Simulation summary

formula, symmetry, system, theory, remark, result
amorphous In-Zn oxide (In:Zn = 1:1), -, "O atom (bonded to 3 In and 1 Zn; 2.91 Å from the defect) at interstitial H (charge +1; as a hydroxyl; nearest metals In at 2.6 Å, In at 2.6 Å, In at 2.7 Å, In at 2.8 Å and In at 2.8 Å)", r2SCAN meta-GGA, "such values missed their lab check; a learned potential made the glass; includes a lasting rearrangement of the glass; the sign means little, as η is near 1", electric quadrupole coupling constant C_Q of the O-17 nucleus 3.02 MHz; η (EFG) 0.94
V₅SiB₂, "I4/mcm, No. 140", r2SCAN-optimized geometry, HSE06 + Boltzmann transport with a constant mean free path, the same calculation in r2SCAN missed its lab check, "weak-field ordinary Hall coefficient at 295 K with the magnetic field along the a axis 4.71 ×10⁻¹⁰ m³/C; ordinary part of the weak-field Hall coefficient at 295 K for H//c (RH < 0 if electron-like) 4.38 ×10⁻¹⁰ m³/C; ordinary ⟨RH⟩ (295 K, B → 0, orientation average) 4.60 ×10⁻¹⁰ m³/C"